Computed values

## V13S27 [P-1, no. 2]
r2SCAN results
mean atomic volume: 19 A^3/atom

## TlTiTe2 [P63/mmc, no. 194]
r2SCAN results
mean atomic volume: 29 A^3/atom

## ScTa5O14 [C2, no. 5]
r2SCAN results
G: 71 GPa
elastic modulus: 187 GPa

## BaTa10C9 [P4/mmm]
r2SCAN results
mean atomic volume: 15 A^3/atom